First-principles data

According to r²SCAN, tetragonal intermetallic LaGa₂Al₂ (P4/nmm) has a reflection dip wavelength λ_dip of 500 nm and a reflectivity at the bottom of the spectral dip of 59 %. According to r²SCAN, tetragonal intermetallic CaNb₂Ga₄ (I4/mmm) has a reflection dip wavelength λ_dip of 460 nm and a reflectivity at the bottom of the spectral dip of 43 %. According to r²SCAN, cubic intermetallic MgTiAuZn (F4̄3m) has a reflection dip wavelength λ_dip of 400 nm and a reflectivity at the bottom of the spectral dip of 34 %. At the r²SCAN level, cubic intermetallic Zr₂IrCu (Fm3̄m) shows a reflection dip wavelength λ_dip of 460 nm and a reflectivity at the bottom of the spectral dip of 28 %. At the r²SCAN level, orthorhombic intermetallic ZrAl₅ (Cmmm) shows a reflection dip wavelength λ_dip of 610 nm and a reflectivity at the bottom of the spectral dip of 60 %. At the r²SCAN level, cubic intermetallic YScNiCu (F4̄3m) shows a reflection dip wavelength λ_dip of 650 nm and a reflectivity at the bottom of the spectral dip of 41 %. At the r2SCAN+rVV10 level, triclinic Cu1 H1 Te1 (P1̄) shows a reflection dip wavelength λ_dip of 450 nm and a reflectivity at the bottom of the spectral dip of 17 %. At the r²SCAN level, trigonal barium yttrium platinum phosphide BaYPt₂P₂ (P3̄m1) shows a reflection dip wavelength λ_dip of 420 nm and a reflectivity at the bottom of the spectral dip of 22 %.